the aqueous cleavage of the Si-Ge bond of SiH2(GeH3)-GeH3 (a cluster model of SiGe) by HF, 6 further explicit waters, etchant at 1 mol/L, associative path / ωB97M-V/SMD//B3LYP-D4 (remark: this method missed its lab check; no saddle was found, so a constrained structure stands in for it) / electronic energy of the second transition state relative to the separated reactants (Si-Ge breaks) 33.1 kJ/mol
SiGe etching by aqueous HF2⁻ plus NH4⁺ (cluster Si(GeH3)2(OH)-GeH3, Si-Ge bond broken), 3 further explicit waters, etchant at 1 mol/L, its parts already together, associative path / ωB97M-V/SMD//B3LYP-D4 (remark: this method missed its lab check; no saddle was found, so a constrained structure stands in for it) / electronic energy of the second transition state relative to the separated reactants (Si-Ge breaks) 3.2 kJ/mol
aqueous-phase reaction in which the HO2⁻ anion oxidizes the Si-H bond of a SiH(SiH3)2-H cluster used to model silicon, 2 further explicit waters, etchant at 1 mol/L, multistep oxidation / ωB97M-V/SMD//B3LYP-D4 (remark: this method missed its lab check; probably too high, as this functional overestimates saddles with a long O-O bond) / electronic energy of the second transition state relative to the separated reactants (H-O forms, Si-H breaks, O-O breaks and H transfer) 30.8 kJ/mol